| crystal | space group | case | theory | result |
|---|---|---|---|---|
| Lu2SnO | P4/nmm | - | SevenNet-l3i5 (machine-learned potential) | atomic volume 20.4 Å3/atom |
| Si5CSn4 | R3m | -0.5% biaxial strain in the (11-20) plane | DFT (PBEsol) | atomic volume 23.1 Å3/atom |
| Ir2CoPdSi2 | P3m1 | biaxial ε∥ = -2%, (0001) plane | hybrid DFT (HSE06) | DOS within ~0.4 eV of EF 0.279 states/eV per atom; electron spin polarization in an energy window around EF -10.59 %; maximum atom-resolved spin moment 2.225 μB |
| CuNiO2 | C2/m | spin-parallel state | SOGGA | DOS within ~0.4 eV of EF 0.402 states/eV per atom; electron spin polarization in an energy window around EF 50.14 %; maximum atom-resolved spin moment 1.064 μB |